First-principles data

| Crystal | Space group | Theory | Result |
|---|---|---|---|
| (C2H6)(CH4)(HCl)2(PClF2) | P1 | hybrid DFT (HSE06) | theoretical direct band gap 6.89 eV |
| Li2CuVSe2S2 | Cmm2 | DFT (r2SCAN) | bulk modulus K 17 GPa |
| Ga11SiO18 | Cm | DFT (r2SCAN) | G 67 GPa; elastic modulus (E) 178 GPa |
| VSiO3 | R-3 | r²SCAN+U | mean atomic volume 9.2 Å3/atom |
| TlAgBi2SnSe5 | R3m | r²SCAN+rVV10 | theoretical density 7.66 g/cm3; energy relative to competing phases 13 meV atom⁻¹; cohesion energy 3.18 eV/atom |
| CrSiP2ON5 | Cm | DFT (r2SCAN) | magnetization M 0.00 Bohr magnetons per atom |
| MgNb2O4 | Pnnm | DD-RSH-CAM with spin-orbit coupling | theoretical Eg^dir − Eg (DD-RSH-CAM) 0.07 eV |
| ordered Cs0.75Rb1.25SHI | R3m | G₀W₀@r²SCAN, before the exciton | one-shot GW bandgap before subtracting the exciton binding energy 6.06 eV |
| Cd2AsP | Pca21 | hybrid DFT (HSE06) | theoretical direct band gap 1.05 eV; theoretical density 6.03 g/cm3; energy relative to competing phases 65 meV atom⁻¹ |
| Cs3Nb2SbO6F6 | P2/c | a symmetry test for piezoelectricity | highest piezoelectric coupling k² for thickness-longitudinal vibration 0.0 %; highest longitudinal piezoelectric charge constant 0.0 pC/N; absolute value of the piezoelectric charge constant d33 along the c axis 0.0 pC/N; largest e33 over all crystal orientations 0.00 C m⁻²; maximum e31,f 0.00 C m⁻²; g33,max 0.0 mV m/N |
| kesterite copper zinc silicon sulfide(112) | - | DFT (r2SCAN) | surface energy per unit area 0.65 J/m² |
| Ti4SiN3 | R-3m | DFT (r2SCAN) | theoretical density 4.99 g/cm3; energy relative to competing phases 31 meV atom⁻¹; cohesion energy 6.35 eV/atom; N(EF) 0.41 per eV per atom |